We ran DFT-PBEsol on Cs2Bi2O5 (space group P1, #1) (-0.75% uniaxial strain along [100]) (remark: doubtful) and found that its longest distance from Cs to its first shell of neighbours is 3.609 Å.
We ran DFT-r2SCAN on Cs2SrPb2Se4 (space group C2/m, #12) (-0.5% biaxial strain in the (001) plane) and found that its longest distance from Cs to its first shell of neighbours is 4.531 Å and its strain normal to the (001) plane is 0.368 %.